DFT results

amorphous InGaZnO4 quenched at 270 K/ps, In atom (bonded to 5 O; to 6 O without the defect; 3.03 Å from the defect) at an O vacancy holding one H (charge +1; as H on metal; the missing O was bonded to 2 In and 2 Zn; nearest metals Zn at 1.7 Å, Zn at 2.0 Å, In at 2.1 Å, In at 3.0 Å and In at 3.5 Å)
functional: r2SCAN meta-GGA
remark: not checked against measurements; a learned potential made the glass; without the cell's charged background, about 0.2 eV higher per unit of positive charge; with the core hole its sign may differ
In 1s BE shift (initial state only) vs. mean In BE of the defect-free film: 0.22 eV
initial-state ΔBE(In 1s) vs. the same atom without the defect: 0.47 eV